Calculations on SnGeTiO6 in P312 with r2SCAN yield a min. optical phonon freq. at Γ (imag. as negative) of 114.3 cm^-1.

With r2SCAN, we obtain for AgLi2Y3 in P4/mmm a theoretical density of 4.266 g cm⁻³, a mean nearest-neighbour distance of 3.181 Å, an a of 3.692 Å, a cell length c of 11.10 Å and a mean Li-site bond distance (CN = 8) of 3.229 Å.